InCd2AgSe4 in I-42m, No. 121 / r2SCAN+rVV10, without spin-orbit coupling, averaged at 300 K, over all directions / average hole effective mass: 0.68 m_e
Hg3SeS2 in Cc, No. 9 / r2SCAN / ρ: 7.60 g/cm³ / energy relative to the most stable decomposition products: 26 meV/atom / cohesive energy per atom: 1.85 eV/atom
TeSe3O in P1 / r2SCAN+rVV10, harmonic / minimum r2SCAN phonon frequency at cell-doubling zone-boundary points (negative if imaginary): 3 cm^-1 / largest vibrational wavenumber at the Brillouin-zone centre (r2SCAN, LO shift omitted): 641 cm^-1 / r2SCAN frequency of the lowest optical mode at Γ (negative values denote imaginary frequencies): 39 cm^-1 / average phonon frequency ⟨ω⟩ calculated with r2SCAN: 183 cm^-1 / zero-point energy (r2SCAN): 34.1 meV/atom / band-edge frequency ratio f_upper/f_lower of the first phononic bandgap calculated with r2SCAN (1 if no gap exists): 1.03
GaHf4Si in P4/mcc, No. 124 / linear response in PBEsol / EPC constant λ: 0.36
SnHo2I2 in P-3m1, No. 164 / r2SCAN+rVV10 / ΔEf: -1.28 eV/atom
enargite-type Cu3PS4 / r2SCAN / high-frequency dielectric constant: 8.63 / lowest optical phonon frequency at Γ: 68 cm^-1 / max. Gamma-point phonon frequency (incl. LO/TO splitting): 509 cm^-1 / average frequency of the IR-active modes: 289 cm^-1
Ti2InC in P63/mmc, (10-10) surface / r2SCAN / surface formation energy: 1.87 J m⁻²
Al4As2O9 in Pbam, No. 55 / HSE06 / calculated bandgap: 5.23 eV
Ta2NiRh5 in Pbam / r2SCAN / ρ: 13.80 g/cm³ / energy relative to the most stable decomposition products: 6 meV/atom / cohesive energy per atom: 6.57 eV/atom / N(EF): 0.64 per eV per atom
VTiSr3O7 in I4mm, No. 107 / r2SCAN+U / incompressibility: 149 GPa
Au2PdY in Pmmn, No. 59 / r2SCAN / magnetic moment per atom: 0.00 μ_B/atom
SnSiTe3 in P21/c / r2SCAN / ΔEf: -0.14 eV/atom
Hf3BN2 in Immm, No. 71 / r2SCAN / ω_max(Γ) without LO-TO splitting: 676 cm^-1
Cu2SiSe3 in P31 / r2SCAN+D4 / ΔEf: -0.34 eV/atom
BaTi(PO4)2 in C2/m / r2SCAN+U / ρ: 3.74 g/cm³ / energy relative to the most stable decomposition products: -33 meV/atom
CsAu2In2 in C2/m / r2SCAN / modulus of rigidity: 11 GPa / Young's modulus (Y): 29 GPa